Formula & Symmetry & Case & Method & Remark & Result \\
\hline
β-silicon nitride & - & C–vacancy defect pair (CSi–VN), on N bonded to 3 Si at 1.73 Å on average, magnetization 0 μB per cell at charge +1 and 1 μB per cell at charge 0 & HISS & - & ΔQ (+1/0) 1.08 amu^½ Å; maximum ionic displacement between the +1 and 0 charge states 0.21 angstrom \\
3C-silicon carbide & - & W atom occupying a Si lattice site (WSi), M$_{tot}$ = 1 μ_B at q = +1, M$_{tot}$ = 2 μ_B at q = 0 & r²SCAN & - & ΔQ (+1/0) 0.55 amu^½ Å; maximum ionic displacement between the +1 and 0 charge states 0.05 angstrom \\
ferroelectric orthorhombic hafnium oxide & - & C atom occupying an O lattice site (CO), at the O site with 3 Hf neighbors (average distance 2.10 Å), spin moment 0 μB in the 0 charge state and 1 μB in the -1 charge state, with the -1 charge state in a metastable structure & HISS & - & ΔQ (0/-1) 5.82 amu^½ Å; maximum ionic displacement between the 0 and -1 charge states 0.66 angstrom \\
α-quartz SiO2 & P3221 & Zr on Si's site next to a vacancy of O, net spin 0 μB at charge +2 and 1 μB at charge +1, in a metastable form at charge +2 & r²SCAN & one charge is never the lowest (negative U) & ΔQ (+2/+1) 8.28 amu^½ Å; maximum ionic displacement between the +2 and +1 charge states 1.14 angstrom \\